First-principles data

AlH3(N(CH3)3) adsorbed on Ru(0001) precovered with 3.1 Me-amd per nm² (1.59 nm² cell, Me-amd: N,N'-dimethylacetamidinate) was studied in rev-vdW-DF2, where its minimum bond length from adsorbed-species aluminum to surface ruthenium equals 2.44 Å, its minimum bond length from adsorbed-species hydrogen to surface ruthenium equals 1.71 Å, its internal Al-N bond length of the adsorbate equals 2.10 Å, its longest C–N bond in the adsorbed species equals 1.49 Å and its longest Al–H bond in the adsorbed species equals 1.84 Å.